[r²SCAN+U] CoAsO4 [Cmmm]: enthalpy of formation = -1.3 eV per atom
[HSE06 hybrid DFT] ThClF3 [R-3m]: enthalpy of formation = -3.7 eV per atom
[r2SCAN meta-GGA] LiAl2SbO6 [R3]: enthalpy of formation = -2.5 eV per atom
[DFT (PBE)] KBa2Zn3Si3 [P-62m]: enthalpy of formation = -0.2 eV per atom
[DFT (PBEsol)] Li8Sb2Te [I4/mmm]: enthalpy of formation = -0.7 eV per atom
[r2SCAN meta-GGA] (H3O)CoBr3 [P21]: enthalpy of formation = -0.7 eV per atom
[r²SCAN+U] Fr2LiCeF6 [Fm-3m]: enthalpy of formation = -3.5 eV per atom
[r2SCAN meta-GGA] KInSn2 [C2221]: enthalpy of formation = -0.3 eV per atom
[r²SCAN+rVV10] BaHgSe2 [Pnma]: enthalpy of formation = -1.3 eV per atom
[r2SCAN meta-GGA] LiLaS2 [Pna21]: enthalpy of formation = -2.1 eV per atom
[r²SCAN+U+rVV10] Ba2MnSbO6 [I4/mmm]: enthalpy of formation = -2.5 eV per atom
[r²SCAN+D3] β-Ga2Se3 [Cc]: enthalpy of formation = -0.7 eV per atom; vs experimental value: Ga2Se3 (phase not stated): formation enthalpy -406 kJ/mol (298 K, emf cell)
[r²SCAN+rVV10] CrS [I4/mmm]: enthalpy of formation = -0.6 eV per atom; vs experimental value: CrS (phase not stated): formation enthalpy -155.7 kJ/mol, or -0.8069 eV/atom (298 K)
[HSE06 hybrid DFT] Lu10O11(SeO3)4 [C2/c]: enthalpy of formation = -2.7 eV per atom
[r2SCAN meta-GGA] Lu3NiPd2In3 [P-62m]: enthalpy of formation = -0.8 eV per atom
[r2SCAN meta-GGA] FePt5As [P4/mmm]: enthalpy of formation = -0.3 eV per atom